At the r2SCAN level, the tetragonal Mn<sub>4</sub>N<sub>3</sub>(100) surface in No. 139 shows a surface energy γ of 0.85 J m-2. According to r2SCAN, the monoclinic Mg<sub>5</sub>Si<sub>2</sub>O<sub>8</sub>F<sub>2</sub>(10-2) surface in No. 14 (differently terminated) has a surface energy γ of 1.30 J m-2.